Computed values

- Ga2AlAs2Sb (space group P3m1): PET-OMAD-S (machine-learned potential) formation enthalpy -0.24 eV per atom
- IrPtNi2Al4 (space group I4mm), +3% uniaxial strain along [110], other dimensions held: TM density of states N(E) averaged over approximately EF ± 0.2 eV 0.475 states/eV per atom